Simulation summary

Task: estimate the r²SCAN result for tetragonal Ti₂TaGe₂ (space group P4/mbm).
Answer: B_0 163 GPa

Q: What does r²SCAN give for hexagonal LaAg₂Al₃ (space group P6/mmm)?
A: The B_0 is 90 GPa.

Q: What does r²SCAN give for monoclinic Fe₆Ga₂Al (space group C2/m)?
A: The B_0 is 156 GPa.

Q: What does r²SCAN give for cubic V₁₃Rh₃ (space group Pm3̄m)?
A: The B_0 is 224 GPa.

Q: What does r²SCAN give for Sc3Ir4Zn (space group Im-3m)?
A: The B_0 is 187 GPa.

Q: What does r2SCAN+rVV10 give for orthorhombic Sr₂MgP₂ (space group Cmc2₁)?
A: The B_0 is 49 GPa.

Task: estimate the r²SCAN result for cubic ErRuGa₃ (space group Pm3̄m).
Answer: B_0 125 GPa

Task: estimate the r2SCAN+rVV10 result for tetragonal BaSe₃ (space group P4̄2₁m).
Answer: B_0 37 GPa

Task: estimate the r²SCAN result for MgPt3Ga2 (space group P63/mmc).
Answer: B_0 159 GPa

Q: What does r²SCAN give for tetragonal CoPd₈ (space group I4/mmm)?
A: The B_0 is 182 GPa.

Q: What does r²SCAN give for monoclinic In₂AlAs₃ (space group Cc)?
A: The B_0 is 63 GPa.

Q: What does r2SCAN+rVV10 give for monoclinic InAl₂Sb₃ (space group Cc)?
A: The B_0 is 54 GPa.

Task: estimate the r²SCAN result for hexagonal NaSrPO₄ (space group P6₁).
Answer: B_0 59 GPa

Task: estimate the r²SCAN result for monoclinic OsAsTe (space group P2₁/c).
Answer: B_0 145 GPa

Task: estimate the r²SCAN result for tetragonal LaPt₃Si (space group P4mm).
Answer: B_0 156 GPa

Task: estimate the r²SCAN result for U2AsN2 (space group P-3m1).
Answer: B_0 132 GPa

Q: What does r²SCAN give for orthorhombic ZrMnSi (space group Pnma)?
A: The B_0 is 127 GPa.

Q: What does r²SCAN give for orthorhombic ZrIrSi (space group Pnma)?
A: The B_0 is 215 GPa.

Task: estimate the r2SCAN+rVV10 result for monoclinic CsBiO₂ (space group C2/c).
Answer: B_0 27 GPa

Task: estimate the GGA-PBEsol result for tetragonal LaCr₂Si₂C (space group P4/mmm).
Answer: B_0 163 GPa

Q: What does r2SCAN+U give for α-Sr₂Cu(BO₃)₂?
A: The B_0 is 86 GPa.

Q: What does r²SCAN give for rhombohedral Mn₃Co₄Ga (space group R3̄m)?
A: The B_0 is 174 GPa.

Task: estimate the GGA-PBEsol result for tetragonal Co₃Al₂Si (space group P4/mmm).
Answer: B_0 207 GPa

Task: estimate the r²SCAN result for cubic MoGe (space group P2₁3).
Answer: B_0 201 GPa

Task: estimate the r²SCAN result for cubic Ca₂OsH₆ (space group Fm3̄m).
Answer: B_0 63 GPa

Q: What does r²SCAN give for orthorhombic BaGe₆N₈ (space group Imm2)?
A: The B_0 is 131 GPa.

Task: estimate the r2SCAN+rVV10 result for zincblende AlP.
Answer: B_0 92 GPa
Measurements on it find a bulk modulus of 95 GPa.

Q: What does r²SCAN give for trigonal CaAlSiH (space group P3m1)?
A: The B_0 is 58 GPa.

Q: What does r²SCAN give for monoclinic ThNi₂In₂ (space group P2₁/m)?
A: The B_0 is 105 GPa.

Task: estimate the r2SCAN+rVV10 result for C6H14N4 (space group P21/c).
Answer: B_0 19 GPa

Task: estimate the r2SCAN+rVV10 result for orthorhombic LiSb₃O₄Cl₂ (space group Amm2).
Answer: B_0 64 GPa

Q: What does r²SCAN give for AlTi2V2N3 (space group P63/mmc) (no spin)?
A: The B_0 is 230 GPa.